{"compound": "tetragonal NbAu3", "space_group": "No. 129", "method": "LDA", "cell volume per atom [Å³/atom]": 16.9}